First-principles data

formula	system	theory	remark	result
a-In–Ga–Zn–O with cation ratio In:Ga:Zn = 3:2:1	In atom (bonded to 6 O at 2.03 to 2.62 Å), defect-free, melt-quenched sample 6	LAK on r2SCAN geometries	such values missed their lab check, which had only other elements; a learned potential made the glass; the sign means little, as η is near 1	¹¹⁵In nuclear quadrupole coupling constant (C_Q) -286 MHz
a-In–Ga–Zn–O with cation ratio In:Ga:Zn = 3:1:1	In atom (bonded to 6 O; 2.81 Å from the defect) at interstitial H (charge +1; as a hydroxyl; nearest metals In at 2.6 Å, Ga at 2.7 Å, In at 2.7 Å, In at 2.8 Å and In at 2.8 Å)	LAK on r2SCAN geometries	such values missed their lab check, which had only other elements; a learned potential made the glass	¹¹⁵In nuclear quadrupole coupling constant (C_Q) -188 MHz
a-In–Ga–Zn–O with cation ratio In:Ga:Zn = 4:1:1	In atom (bonded to 4 O and 2 H; to 5 O without the defect; 1.93 Å from the defect) at an O vacancy holding two H (charge 0; as two H on metals; the missing O was bonded to 3 In; nearest metals In at 2.1 Å, In at 2.2 Å, In at 2.2 Å, In at 3.0 Å and In at 3.4 Å)	LAK on r2SCAN geometries	such values missed their lab check, which had only other elements; a learned potential made the glass	¹¹⁵In nuclear quadrupole coupling constant (C_Q) 287 MHz
amorphous In-Ga-O with In:Ga = 1:1	In atom (bonded to 6 O at 2.04 to 2.59 Å), defect-free, melt-quenched sample 5	LAK on r2SCAN geometries	such values missed their lab check, which had only other elements; a learned potential made the glass; the sign means little, as η is near 1	¹¹⁵In nuclear quadrupole coupling constant (C_Q) -305 MHz
amorphous In-Ga-O with In:Ga = 2:1	In atom (bonded to 6 O at 2.11 to 2.39 Å), defect-free, melt-quenched sample 5	r2SCAN with semicore states	such values missed their lab check, which had only other elements; a learned potential made the glass	¹¹⁵In nuclear quadrupole coupling constant (C_Q) -165 MHz
amorphous In-Zn-O with In:Zn = 1:5	In atom (with a share of the trapped electrons; neighbours O at 2.05, 2.11 and 2.18 Å; nearest metal Zn at 2.73 Å; 1.8 Å from the defect) at an O vacancy (charge 0; the missing O was bonded to 1 In and 3 Zn; nearest metals Zn at 1.7 Å, In at 1.8 Å, Zn at 2.1 Å, Zn at 2.2 Å and Zn at 3.2 Å)	HSE06 on r2SCAN geometries	such values missed their lab check, which had only other elements; a learned potential made the glass; includes a lasting rearrangement of the glass	¹¹⁵In nuclear quadrupole coupling constant (C_Q) 288 MHz; electric field gradient asymmetry parameter 0.45
amorphous In-Zn-O with In:Zn = 2:1	In atom (bonded to 6 O at 2.11 to 2.32 Å), defect-free, melt-quenched sample 4	r2SCAN with semicore states	such values missed their lab check, which had only other elements; a learned potential made the glass	¹¹⁵In nuclear quadrupole coupling constant (C_Q) -203 MHz
amorphous In-Ga-Zn oxide (In:Ga:Zn = 10:1:1)	In atom (with a share of the trapped electrons; neighbours O at 2.09, 2.19 and 2.26 Å; nearest metal Ga at 2.71 Å; 2.02 Å from the defect) at an O vacancy holding one H (charge -1; as H on metal; the missing O was bonded to 4 In; nearest metals In at 2.0 Å, In at 2.5 Å, In at 2.5 Å, Ga at 2.7 Å and In at 3.2 Å)	LAK on r2SCAN geometries	such values missed their lab check, which had only other elements; a learned potential made the glass; it may ionize in a larger cell; metals trap two of the electrons, and in HSE06 such forms are almost never as stable as charge +1; includes a lasting rearrangement of the glass	¹¹⁵In nuclear quadrupole coupling constant (C_Q) -320 MHz; electric field gradient asymmetry parameter 0.60